Formula & System & Method & Remark & Result \\
\hline
peroxide center from intrinsic hole trapping in amorphous InGaZnO$_4$ (q = +2) & within a few Å of an O site at E$_V$, initially d(O–Zn) = 1.91 Å and d(O–In) = 2.04, 2.10 Å & HSE06 (relaxed in HSE06) & a learned potential made the glass; not checked against measurements, and a related check on crystals missed; one site in one model & correlation energy U including structural relaxation -0.42 eV \\
amorphous SiO$_2$ surface bearing 4.1 OH groups per nm² & reaction O-H* + SiCl4 → O-SiCl3* + HCl, slab cell with a surface area of 1.45 nm² & ωB97M-V//r2SCAN+rVV10 & r2SCAN+rVV10 missed its lab check on barriers; one patch of a glass that a learned potential made; the slab has a lower form & E$_{TS}$ relative to the separated reactants 0.55 eV \\